cubic CaThNi4 [#216] / DFT-r2SCAN / net spin moment: 0.0 μ_B/atom
ScInF6 [I4/m] / r2SCAN0 / net spin moment: 0.0 μ_B/atom
trigonal TlAs2O6 [#162] / DFT-r2SCAN / net spin moment: 0.0 μ_B/atom
orthorhombic MnCo2B [#33] / DFT-r2SCAN / net spin moment: 1.5 μ_B/atom
monoclinic Fe2RuCl6 [#12] / r2SCAN+rVV10 / net spin moment: 0.0 μ_B/atom
orthorhombic LiTa2W2B5 [#63] / DFT-PBE / net spin moment: 0.0 μ_B/atom
monoclinic PbSn2S13 [#8] / r2SCAN+rVV10 / net spin moment: 0.0 μ_B/atom
orthorhombic LaPt2Al [#63] / DFT-r2SCAN / net spin moment: 0.0 μ_B/atom
hexagonal Cs2HgNiBr6 [#187] / DFT-r2SCAN / net spin moment: 0.0 μ_B/atom
trigonal Rb2Pt7 [#164] / DFT-r2SCAN / net spin moment: 0.0 μ_B/atom
cubic MnOsIrGa [#216] / DFT-r2SCAN / net spin moment: 0.0 μ_B/atom
Na-ordered P2-NaCo2O4 / r2SCAN+U / net spin moment: 0.0 μ_B/atom